Task: estimate the PET-OMat-S (machine-learned potential) result for a sheet of BiSbI6 (-1% uniaxial strain along a shortest lattice vector).
Answer: energy difference ΔE with respect to the unstrained lattice 0.199 meV/atom and σ2D (uniaxial, tensile positive) -0.101 N/m

Task: estimate the DFT-PBEsol result for AlGa2In2As5 (#160) ([11-20]–[1-100] shear strain: +1.2%).
Answer: energy difference ΔE with respect to the unstrained lattice 0.390 meV/atom and shear stress τ 0.428 GPa